Calculated properties

According to harmonic transition-state theory on rev-vdW-DF2, the reaction Mo(C6H6)2* → Mo(cyclo[CCHCHCHCHCH])(C6H6)* + H* on Mo(110) precovered with 9.1 NH per nm² (in-plane cell area 1.75 nm²) (remark: this method missed its lab check on clean surfaces' barriers; the barrier may be too high, as the path starts above the reactants' lowest state; the layer rearranges into a higher form than its reference, and a lower one may exist; any barrier to entering the layer is left out; may be too fast, as any rise to the separated fragments isn't counted) has a log10 of the probability of reaction per impinging gas molecule at 300 °C, provided the layer does not block it of 0.0. According to harmonic transition-state theory on r2SCAN+rVV10//rev-vdW-DF2, the reaction Cu(dmap)2* → Cu(CH3N(CH3)CH2C(CH3)O)(dmap)* + H* on Al-terminated θ-CuAl2(001) precovered with 21.9 Cu per nm² (1.83 nm² cell, dmap: 1-dimethylamino-2-propoxide) (remark: the same calculation in rev-vdW-DF2 missed its lab check on clean surfaces' barriers; the layer has a lower arrangement that the search missed; the barrier may be far too high, as the path may not begin at the reactant's lowest pose; the surface itself rearranges; the layer rearranges into a lower form than its reference; the layer is metastable; may be too fast, as any rise to the separated fragments isn't counted) has a base-10 logarithm of the reactive sticking coefficient at 300 °C of 0.0. According to harmonic transition-state theory on rev-vdW-DF2, the reaction Ru(EtCp)(dmpd)* → Ru(EtCp)* + dmpd* on Ru(0001) precovered with 5.0 H per nm² (1.59 nm² cell, dmpd: 2,4-dimethylpentadienyl) (remark: this method missed its lab check on clean surfaces' barriers; the search may have missed a lower arrangement of the layer; any barrier to entering the layer is left out; DFT didn't follow the whole path; may be too fast, as any rise to the separated fragments isn't counted) has a log10 of the probability of reaction per impinging gas molecule at 300 °C, provided the layer does not block it of 0.0. According to harmonic transition-state theory on optB88-vdW//rev-vdW-DF2, SiH(CH<sub>3</sub>)<sub>3</sub>(a) → Si(CH<sub>3</sub>)<sub>3</sub>(a) + H(a) on the Ir(111) surface with a preadsorbed fluorine density of 11.6 atoms/nm² (in-plane cell area 1.03 nm²) (remark: the same calculation in rev-vdW-DF2 missed its lab check on clean surfaces' barriers; any barrier to entering the layer is left out; may be too fast, as any rise to the separated fragments isn't counted) has a log10 of the probability of reaction per impinging gas molecule at 300 °C, provided the layer does not block it of 0.0. At the harmonic transition-state theory on r2SCAN+rVV10//rev-vdW-DF2 level, the reaction Rh(cod)(Cp)* → Rh(cyclo[CCHCHCHCH])(cod)* + H* on Rh(111) precovered with 5.7 NH per nm² (1.57 nm² cell, cod: 1,5-cyclooctadiene) (remark: the same calculation in rev-vdW-DF2 missed its lab check on clean surfaces' barriers; any barrier to entering the layer is left out; the slab's lower magnetic state isn't used; may be too fast, as any rise to the separated fragments isn't counted) shows a log10 of the probability of reaction per impinging gas molecule at 300 °C, provided the layer does not block it of -0.1. According to harmonic transition-state theory on rev-vdW-DF2, the reaction H2* → 2 H* on Si-terminated tetragonal MoSi2(112) precovered with 14.5 O per nm² (1.24 nm² cell) (remark: this method missed its lab check on clean surfaces' barriers; the layer has a lower arrangement that the search missed; the surface itself rearranges; may include a further rebuilding of the surface) has a log10 of the probability of reaction per impinging gas molecule at 300 °C, provided the layer does not block it of -10.6. At the harmonic transition-state theory on optB88-vdW//rev-vdW-DF2 level, the reaction Al(C2H5)3* → Al(C2H5)2* + C2H5* on Al/Ni-terminated NiAl(110) precovered with 6.4 Cl per nm² (in-plane cell area 0.94 nm²) (remark: the same calculation in rev-vdW-DF2 missed its lab check on clean surfaces' barriers; the layer rearranges into a higher form than its reference, and a lower one may exist; the search may have missed a lower arrangement of the layer; may be too fast, as any rise to the separated fragments isn't counted) shows a log10 of the probability of reaction per impinging gas molecule at 300 °C, provided the layer does not block it of -1.2. At the harmonic transition-state theory on optB88-vdW//rev-vdW-DF2 level, the reaction Al(CH3)3* → Al(CH3)2* + CH3* on Al/Sc-terminated Al3Sc(111) precovered with 16.4 Al per nm² (1.16 nm² cell) (remark: the same calculation in rev-vdW-DF2 missed its lab check on clean surfaces' barriers; the surface itself rearranges; only an estimate, as no saddle converged) shows a base-10 logarithm of the reactive sticking coefficient at 300 °C of 0.0. According to harmonic transition-state theory on rev-vdW-DF2, the reaction TiCpCl3* → TiCl3* + (Cp)* on Si-terminated C54-TiSi2(111) precovered with 8.8 Cl per nm² (in-plane cell area 1.36 nm²) (remark: this method missed its lab check on clean surfaces' barriers; the surface itself rearranges; counts from the reactant's rearranged layer; the top may be too high, as its layer is in a higher form than the reactant's; the search may have missed a lower arrangement of the layer; may include a further rebuilding of the surface; a lower path may have been missed; only an estimate, as no saddle converged; may be too fast, as any rise to the separated fragments isn't counted) has a log10 of the probability of reaction per impinging gas molecule at 300 °C, provided the layer does not block it of -31.5. At the harmonic transition-state theory on RPBE//rev-vdW-DF2 level, the decomposition of chemisorbed or physisorbed AlH<sub>2</sub>F to surface-bound AlH<sub>2</sub> and F on Al/Ir-terminated IrAl(110) (remark: the saddle has no imaginary mode on a rigid slab) shows a base-10 logarithm of the reactive sticking coefficient at 300 °C of 0.0.